First-principles data

When the (11-20) surface of In4P3Sb in R3m (10.7 Å film) is calculated with GGA-PBEsol, the calculated smallest valence-to-conduction band gap at the same k-point is 0.782 eV. When the (001) surface of NaSO4 in P-1 (5.8 Å film) is calculated with GGA-PBEsol, the EA is 3.25 eV. When the tungsten manganese silicide WMn2Si in Fm-3m, no. 225 is calculated with HSE (remark: doubtful: it includes the strain energy of another functional's geometry), the ΔH_f is 0.43 eV atom⁻¹. We ran GGA-PBEsol on the (101) facet of Mg-Ti-Au compound Mg2TiAu3 in P4/mmm, no. 123 (12.0 Å film) and found that its density of electronic states g(E) within roughly 0.2 eV on either side of the Fermi level is 0.595 states/eV per atom, its spin polarization ratio near the Fermi energy is 11.81 % and its maximum atom-resolved spin moment is 0.777 μB. We ran r²SCAN on Pd substituting for Co in ZrCoNiSn in F-43m (1 in 8) (remark: doubtful: the cells may be in different spin or electronic states, so their differences needn't come from the stated change) and found that its cell length a is 6.314 Å, its average distance from the dopant site to its 8 nearest neighbors is 2.773 Å and its relative change in volume per atom is 3.570 %. When the radium zirconium oxide Ra2ZrO4 in I4/mmm, no. 139 is calculated with PET-MAD-S 1.6 (machine-learned potential), the shear modulus (VRH average) is 47.16 GPa, the Young's modulus E in the Hill approximation is 121.0 GPa, the second-order elastic constant C11 is 187.1 GPa, the second-order elastic constant C12 is 49.52 GPa, the second-order elastic constant C13 is 54.01 GPa and the second-order elastic constant C33 is 148.0 GPa. When Sr4P2ClBr in P2/m, no. 10 is calculated with HSE12s, the calculated maximum gap around the Fermi energy is 2.209 eV and the calculated HOMO-LUMO gap is 2.209 eV. We ran GGA-PBEsol on a substitutional lutetium impurity at the niobium site (Lu_Nb) in cubic pyrochlore calcium pyroniobate (1 in 8) (remark: doubtful) and found that its total spin moment per cell is 1.889 μB and its maximum atom-resolved spin moment is 0.346 μB. When ordered MnAl1.5Ga1.5 in C222, no. 21 is calculated with r²SCAN, the density is 5.628 g/cc, the mean nearest-neighbour distance is 2.676 Å, the cell length a is 5.392 Å, the lattice constant b is 8.149 Å, the c lattice constant is 5.372 Å and the mean nearest-neighbour (NN) distance of aluminum for a coordination number of 12 is 2.754 Å. When La2Cu4GeSbP2 in I2_12_12_1, no. 24 is calculated with GGA-PBEsol, the density of electronic states g(E) within roughly 0.4 eV on either side of the Fermi level is 0.232 states/eV per atom and the energy relative to the composition-weighted average of La2Cu4GeSb3 and La2Cu4GeP3 in their P-4m2 forms is 2.292 meV atom⁻¹. We ran GGA-PBEsol on a neutral silver vacancy (V_Ag) (site 1 of 2) in magnesium silver manganese oxide MgAg2MnO4 in P2/m, no. 10 (32-atom cell, from the pure elements) and found that its E_f is 1.60 eV. When ordered Sn1.5Ge2.5C(010) in Imm2, no. 44 (7.7 Å film) is calculated with PET-OMAD-S (machine-learned potential), the surface energy γ is 0.73 J m-2.